| compound | system | functional | remark | electron capture cross-section σn at 300 K via direct multiphonon emission, defect charge q = +5 before capture [cm²] |
|---|---|---|---|---|
| baddeleyite-type hafnia | phosphorus on the oxygen site, O site surrounded by 4 Hf atoms averaging 2.20 Å away, m_tot(q = +5) = 0 μB, m_tot(q = +4) = 1 μB, q = +5 not in its ground-state configuration | r²SCAN + one-dimensional multiphonon theory with HSE06 coupling | it has rearranged away from the named sites; one charge is never the lowest (negative U); an unsure charge correction; one vibration describes it poorly; other routes probably dominate; depends on where the coupling is taken; such values missed their lab check badly, and real capture can be far faster | 5.5e-16 |